DFT results

HISS gives H_i in the interface region of Al₂O₃ on In-terminated InAs(001) (7.1 Å into the InAs from interface 1, the upper cation-terminated (001) face of InAs against Al2O3, bonded to 1 As at charge +1, bonded to 1 In at charge -1) (remark: one site in one model; one charge is only metastable; its depth differs with its charge; the same calculation in HSE06 missed its lab check) a defect transition level (+1/-1) above EV of InAs of 1.09 eV and a defect transition level (0/-1) above EV of InAs of 0.61 eV.